Computed values

1. trigonal AlSi₃C₃N (P3m1, trigonal), Be_Al: the study of a defect (r²SCAN, along one configuration coordinate) defect emission linewidth (FWHM) at T = 300 K 0.59 eV, Huang–Rhys parameter S of the defect center 13.0
2. trigonal Li₂Ge(OH)₆ (P3̄, trigonal): r²SCAN+rVV10 cell volume per atom 7.1 Å³/atom
3. orthorhombic Si₂N₂Te (Cmc2₁, orthorhombic): HSE06 with spin-orbit coupling where it matters, averaged at 300 K, over all directions direction-averaged hole mass from HSE06 0.50 m_e
4. orthorhombic Al₂GeSb₂SiO₁₂ (Cmm2, orthorhombic): r²SCAN+rVV10 formation enthalpy -2.40 eV per atom
5. tetragonal TaS(113) slab (P4/nmm, tetragonal): r²SCAN+rVV10 specific surface energy 0.51 J/m2
6. monoclinic In₂AlP₃ (Cc, monoclinic): HSE06 formation enthalpy -0.47 eV per atom
7. orthorhombic Sc₄SbS₂ (Cmcm, orthorhombic): r2SCAN shear modulus of elasticity 48 GPa, E-modulus 122 GPa
8. NiGa2O4 (P21/m): r²SCAN+U cell volume per atom 10.2 Å³/atom